Simulation summary

AgAuK2S2(010) slab [No. 12], 6.3 Å film by HISS => theoretical minimum direct band gap 3.486 eV
N2SSeSr5 [No. 8] by SG4 => enthalpy of formation -1.13 eV atom⁻¹
CdHgSeTe4Zn3 [No. 6] by PET-OMat-S (machine-learned potential) => speed of sound (shear waves, polycrystal) 1.745 km/s, Debye characteristic temperature from elastic data 184.7 K
Co4Cu3 [R-3m] by r2SCAN meta-GGA => cell parameter a 2.487 Å, lattice constant c 43.27 Å, theoretical density 9.165 g/cm3, average nearest-neighbor distance ⟨d_NN⟩ 2.447 Å, minimum atomic pair distance r_min 2.418 Å
HgNa2Se2 [No. 139] by DFT (PBEsol) => cell parameter a 4.226 Å, lattice constant c 16.30 Å
Ba2Cu6P3(10-10) slab [No. 189], 20.0 Å film by r2SCAN meta-GGA (remark: doubtful: the cells may differ in a second way, such as a distortion that only some of them made, so their differences needn't come from the stated change) => E_vac − E_F 2.60 eV
Ca2O4Sn(100) slab [No. 55], 5.7 Å film by r2SCAN+rVV10 => ionization energy 5.50 eV
Au2La2Ni(010) slab [No. 12], 8.0 Å film by r2SCAN meta-GGA => average nearest-neighbor distance ⟨d_NN⟩ 2.644 Å, film thickness t from the outermost nuclear positions 6.452 Å, minimum atomic pair distance r_min 2.556 Å
Ge2MnSe4 [No. 166], aluminum-on-manganese substitution (Al_Mn), 1 in 4 by HSE06 hybrid DFT => M_tot per cell 10.72 Bohr magnetons, maximum local spin moment 4.163 Bohr magnetons
K2NiF4-type F4K2Zn by HSE06 hybrid DFT => theoretical VBM–CBM gap 6.73 eV
Hf2IrMn [No. 225], nickel-on-iridium substitution (Ni_Ir), 1 in 8 by mBEEF (remark: doubtful) => M_tot per cell 1.828 Bohr magnetons, maximum local spin moment 0.949 Bohr magnetons
As2GaIn [No. 25] by HSE12s => theoretical widest band gap in the vicinity of the Fermi level 0.735 eV, theoretical energy gap between occupied and unoccupied states 0.735 eV; vs experiment: Ga0.5In0.5As (alloy, F-43m): band gap 0.81 eV
alpha-OPb, nickel-on-lead substitution (Ni_Pb), 1 in 16 by r2SCAN+rVV10 (remark: doubtful) => substitution energy E_sub 0.98 eV
Y2Pt4AgAl3 [P-4m2], Zn substituting for Al (8-fold site), 6.67% Zn by DFT (PBEsol) => density of electronic states g(E) within roughly 0.4 eV on either side of the Fermi level 0.451 states/eV per atom
Se6TeTi2 [No. 12], free-standing 2D crystal, 2 layers by DFT-LDA => ionization energy 5.59 eV
HfN4Nb2V [No. 156], neutral niobium antisite on the vanadium site (Nb_V), 32-atom cell, from the pure elements by PET-OMat-S (machine-learned potential) => ΔE_f -0.25 eV
AlLiO6Si2 [No. 21], germanium-on-aluminum substitution (Ge_Al), 1 in 4 by MS1 => M_tot per cell 1 Bohr magnetons, maximum local spin moment 0.315 Bohr magnetons
NbS5Te3W3 [No. 156], nitrogen-on-sulfur substitution (N_S) (site 3 of 5), 1 in 15 by vdW-DF2 => substitution energy E_sub 1.74 eV
Pt5W(10-10) slab [No. 155], 6.9 Å film by DFT-LDA (remark: doubtful: it includes the strain energy of another functional's geometry) => surface energy γ 2.94 J/m²
LiScPdSn [F-43m], neutral Sc-on-Li antisite, 32-atom cell by r2SCAN meta-GGA => mean radial shift ⟨Δr⟩ of the defect's first neighbours (negative if inward) 0.068 Å, max. displacement of host atoms 0.082 Å
AlSbTe3(010) slab [No. 11], 8.1 Å film by HSE06 hybrid DFT => ionization energy 5.72 eV
Fe2MnNi5Pt2 [No. 12], molybdenum-on-iron substitution (Mo_Fe), 1 in 6 by DFT (PBEsol) => cell parameter a 8.045 Å, cell length b 3.639 Å, lattice constant c 8.130 Å, mean dopant-site bond length (CN = 12) 2.563 Å, change in cell volume per atom 0.201 %
YbIn [Pm-3m] by r2SCAN meta-GGA (remark: 4f levels left out) => theoretical VBM–CBM gap 0.00 eV
B7GaNb6Ti2 [No. 42], middle pair by SevenNet-l3i5 (machine-learned potential) => defect pairing energy (negative when pairing is favourable) -0.033 eV
YbHBr [P4/nmm] by DFT (PBEsol) => bulk modulus K 23 GPa
Fe3Se4 [No. 148], phosphorus-on-selenium substitution (P_Se) (4-fold site), 1 in 16 by DFT (PBEsol) => M_tot per cell 15.71 Bohr magnetons, maximum local spin moment 1.507 Bohr magnetons
Ag2Br6Mo [No. 148], free-standing 2D crystal, 2 layers by HSE06 hybrid DFT (remark: doubtful) => electron affinity χ 6.58 eV
YO2 [C2/m], (010) surface, 3.7 Å film by DFT (PBEsol) => theoretical minimum direct band gap 2.990 eV
BN2Ti4 [No. 63], carbon-on-boron substitution (C_B), 1 in 6 by r2SCAN meta-GGA => density of electronic states g(E) within roughly 0.4 eV on either side of the Fermi level 0.415 states/eV per atom
CaFeNiAs2 [I-4m2] by DFT (PBEsol) (remark: not the ground state) => V/N 16.1 A^3/atom
L12 MnNi3 [Pm-3m], (311) surface, 4.2 Å film by DFT (PBEsol) => density of electronic states g(E) within roughly 0.2 eV on either side of the Fermi level 1.246 states/eV per atom, spin polarisation near the Fermi level -30.67 %, maximum local spin moment 3.666 Bohr magnetons
As2In3P [No. 36] by HSE06 hybrid DFT (remark: doubtful: it includes the strain energy of another functional's geometry) => mixing enthalpy with respect to P63mc InP and P63mc InAs 1.695 meV per atom